Calculated properties

Within GGA-PBE, tetragonal Sr3Ti2HfO9 [P4/mmm, #123] (+2.25% equibiaxial strain in (001), other strain components zero) is found to have an average electron effective mass of 0.69 m_0. rhombohedral TiSn3S8 [R-3m, #166] was studied in WC, where its average electron effective mass equals 0.66 m_0. cubic K4SnS4 [P-43m, #215] (biaxial ε∥ = -1.5%, (001) plane) was studied in PBEsol+D3(BJ), where its average electron effective mass equals 0.46 m_0. Within GGA-PBE, tetragonal Li4AgBr5 [I4/mmm, #139] (under 0.5 GPa) is found to have an average electron effective mass of 0.39 m_0.